Calculated properties

PBEsol, harmonic gives SrCdBiH (space group P3m1, No. 156) (element: Sr) a frequency of the lowest optical phonon at the zone's centre by PBEsol (negative if imaginary) of 87 cm⁻¹, a highest phonon at Γ without the LO shift by PBEsol of 1161 cm⁻¹, a lowest phonon among the waves that double the cell (negative if imaginary) by PBEsol of 22 cm⁻¹, a most imaginary phonon (negative, or 0 if there is none) by PBEsol of 0 cm⁻¹, a top of the phonon spectrum by PBEsol of 1227 cm⁻¹ and a mean phonon frequency by PBEsol of 250 cm⁻¹.
PBEsol, harmonic gives Rb2CuSb (space group Cmcm, No. 63) (element: Cu) a frequency of the lowest optical phonon at the zone's centre by PBEsol (negative if imaginary) of 18 cm⁻¹, a highest phonon at Γ without the LO shift by PBEsol of 246 cm⁻¹, a lowest phonon among the waves that double the cell (negative if imaginary) by PBEsol of 9 cm⁻¹ and a top of the phonon spectrum by PBEsol of 249 cm⁻¹.
PBEsol, harmonic gives Ba3SnO (space group P63/m, No. 176) (element: Ba) a frequency of the lowest optical phonon at the zone's centre by PBEsol (negative if imaginary) of 31 cm⁻¹, a highest phonon at Γ without the LO shift by PBEsol of 343 cm⁻¹, a lowest phonon among the waves that double the cell (negative if imaginary) by PBEsol of 23 cm⁻¹, a most imaginary phonon (negative, or 0 if there is none) by PBEsol of 0 cm⁻¹, a top of the phonon spectrum by PBEsol of 345 cm⁻¹ and a mean phonon frequency by PBEsol of 108 cm⁻¹.